Calculated properties

dissociative electron ionisation of an isolated GeCl2(NH3) molecule giving neutral GeCl(NH3), Cl⁺ and 2 outgoing electrons by PBE0-D3(BJ)//ωB97X-D3(BJ) (remark: not checked against measurements) → Eth (thermochemical, 0 K) 17.11 eV
dissociative electron ionisation of an isolated CClBr2 molecule giving neutral CClBr, Br⁺ and 2 outgoing electrons by CCSD(T)//ωB97X-D3(BJ) (remark: not checked against measurements) → Eth (thermochemical, 0 K) 13.84 eV
reaction ZrOCl2(g) + e⁻ → ZrOCl⁺(g) + Cl(g) + 2e⁻ by B2GP-PLYP-D3(BJ)//ωB97X-D3(BJ) (remark: not checked against measurements) → Eth (thermochemical, 0 K) 12.22 eV
gas-phase dissociative electron attachment e⁻ + W(SiMe3)F5 → WF5 + SiMe3⁻ by ωB97M-V//ωB97X-D3(BJ) (remark: not checked against measurements) → Eth (thermochemical, 0 K) 1.04 eV
gas-phase dissociative electron attachment e⁻ + InMe(NMe3) → In(NMe3)⁻ + CH3 by CCSD(T)//ωB97X-D3(BJ) (remark: not checked against measurements) → Eth (thermochemical, 0 K) 2.25 eV
dissociative electron ionisation of an isolated NiHF molecule giving neutral NiH, F⁺ and 2 outgoing electrons by r2SCAN-D4//ωB97X-D3(BJ) (remark: not checked against measurements) → Eth (thermochemical, 0 K) 22.07 eV
reaction SiH2I2(g) + e⁻ → SiHI2⁺(g) + H(g) + 2e⁻ by B2GP-PLYP-D3(BJ)//ωB97X-D3(BJ) (remark: not checked against measurements) → Eth (thermochemical, 0 K) 10.89 eV
gas-phase dissociative electron attachment e⁻ + Mg(OH)(OtBu) → Mg(OtBu) + OH⁻ by r2SCAN-D4//ωB97X-D3(BJ) (remark: not checked against measurements) → Eth (thermochemical, 0 K) 2.81 eV
dissociative electron attachment to gas-phase Bi(SiH3)2 producing Bi(SiH3)⁻ and SiH3 by r2SCAN-D4//ωB97X-D3(BJ) (remark: not checked against measurements) → Eth (thermochemical, 0 K) 0.30 eV
reaction As(SiH3)2(g) + e⁻ → As(SiH3)(g) + SiH3⁻(g) by PBE0-D3(BJ)//ωB97X-D3(BJ) (remark: not checked against measurements) → Eth (thermochemical, 0 K) 1.35 eV
gas-phase ion-pair formation e⁻ + GeCl3(SMe) → GeCl3⁻ + SMe⁺ + e⁻ by r2SCAN-D4//ωB97X-D3(BJ) (remark: not checked against measurements) → Eth (thermochemical, 0 K) 8.24 eV
the gas-phase ion-pair formation e⁻ + GeMe3(dmae) → GeMe3⁻ + dmae⁺ (rearranged) + e⁻, dmae: 2-dimethylaminoethoxo by PBE0-D3(BJ)//ωB97X-D3(BJ) (remark: not checked against measurements) → Eth (thermochemical, 0 K) 7.68 eV
gas-phase dissociative ionization e⁻ + AlH3(NMe3) → AlH2(NMe3)⁺ + H + 2 e⁻ by B2GP-PLYP-D3(BJ)//ωB97X-D3(BJ) (remark: not checked against measurements) → Eth (thermochemical, 0 K) 8.84 eV
reaction PF5(g) + e⁻ → PF4⁺(g) + F(g) + 2e⁻ by CCSD(T)//ωB97X-D3(BJ) (remark: not checked against measurements) → Eth (thermochemical, 0 K) 13.11 eV
reaction CF2ClI(g) + e⁻ → CF2I⁺(g) + Cl(g) + 2e⁻ by ωB97M-V//ωB97X-D3(BJ) → Eth (thermochemical, 0 K) 11.45 eV
the gas-phase dissociative ionization e⁻ + RhCp(OH2) → Rh(OH2) + Cp⁺ + 2 e⁻ by PBE0-D3(BJ)//ωB97X-D3(BJ) (remark: not checked against measurements; a ground state's spin is unsure) → Eth (thermochemical, 0 K) 11.65 eV
gas-phase dissociative electron attachment e⁻ + In(OMe)3 → In(OMe)2 + OCH3⁻ by r2SCAN-D4//ωB97X-D3(BJ) (remark: not checked against measurements) → Eth (thermochemical, 0 K) 1.11 eV
dissociative electron attachment to gas-phase B(SiH3)Cl2 producing BCl2⁻ and SiH3 by PBE0-D3(BJ)//ωB97X-D3(BJ) (remark: not checked against measurements) → Eth (thermochemical, 0 K) 2.37 eV
gas-phase ion-pair formation e⁻ + SiH3(OSiMe3) → SiH2(OSiMe3)⁺ + H⁻ + e⁻ by ωB97M-V//ωB97X-D3(BJ) (remark: not checked against measurements) → Eth (thermochemical, 0 K) 9.75 eV
F-loss channel forming CoH⁻ in DEA to gaseous CoHF by B2GP-PLYP-D3(BJ)//ωB97X-D3(BJ) (remark: not checked against measurements; a ground state's spin is unsure) → Eth (thermochemical, 0 K) 4.80 eV
reaction SiH(OH)2(g) + e⁻ → Si(OH)2⁺(g) + H(g) + 2e⁻ by B2GP-PLYP-D3(BJ)//ωB97X-D3(BJ) (remark: not checked against measurements) → Eth (thermochemical, 0 K) 10.70 eV
gas-phase dissociative ionization e⁻ + Ta(NtBu)(NMe2)2 → Ta(NMe2)2⁺ + NtBu + 2 e⁻ by PBE0-D3(BJ)//ωB97X-D3(BJ) (remark: not checked against measurements; a ground state's spin is unsure) → Eth (thermochemical, 0 K) 11.49 eV
gas-phase dissociative ionization e⁻ + SnH(NMe2)2 → SnH(NMe2)⁺ + NMe2 + 2 e⁻ by B2GP-PLYP-D3(BJ)//ωB97X-D3(BJ) (remark: not checked against measurements) → Eth (thermochemical, 0 K) 8.74 eV
gas-phase dissociative ionization e⁻ + ZrPhCl3 → ZrPhCl2⁺ (rearranged) + Cl + 2 e⁻ by PBE0-D3(BJ)//ωB97X-D3(BJ) (remark: not checked against measurements) → Eth (thermochemical, 0 K) 11.69 eV
gas-phase dissociative ionization e⁻ + WF6(NHMe2) → WF5(NHMe2)⁺ + F + 2 e⁻ by ωB97M-V//ωB97X-D3(BJ) (remark: not checked against measurements) → Eth (thermochemical, 0 K) 11.79 eV
loss of H⁻ from SnH2 on gas-phase electron attachment to leave neutral SnH by PBE0-D3(BJ)//ωB97X-D3(BJ) (remark: not checked against measurements) → Eth (thermochemical, 0 K) 1.91 eV
the gas-phase dissociative electron attachment e⁻ + MoO(NMe2)2 → MoO(NMe2) + NMe2⁻ by r2SCAN-D4//ωB97X-D3(BJ) (remark: not checked against measurements) → Eth (thermochemical, 0 K) 2.64 eV
gas-phase ionizing electron–SiCl(OSiH3) collision yielding SiCl + SiH3O⁺ + 2e (fragment ion rearranged) by PBE0-D3(BJ)//ωB97X-D3(BJ) (remark: not checked against measurements) → Eth (thermochemical, 0 K) 11.54 eV
reaction BHBr2(g) + e⁻ → BBr2⁺(g) + H(g) + 2e⁻ by PBE0-D3(BJ)//ωB97X-D3(BJ) (remark: not checked against measurements) → Eth (thermochemical, 0 K) 11.43 eV
electron-induced dipolar dissociation of gaseous LaBr2(NH2) into Br⁻ and LaBr(NH2)⁺ by r2SCAN-D4//ωB97X-D3(BJ) (remark: not checked against measurements) → Eth (thermochemical, 0 K) 6.78 eV
the gas-phase dissociative ionization e⁻ + WHCl2 → WCl2 + H⁺ + 2 e⁻ by PBE0-D3(BJ)//ωB97X-D3(BJ) (remark: not checked against measurements; a ground state's spin is unsure) → Eth (thermochemical, 0 K) 16.52 eV
gas-phase dissociative ionization e⁻ + GaCl2(NHtBu) → GaCl(NHtBu)⁺ + Cl + 2 e⁻ by PBE0-D3(BJ)//ωB97X-D3(BJ) (remark: not checked against measurements) → Eth (thermochemical, 0 K) 11.18 eV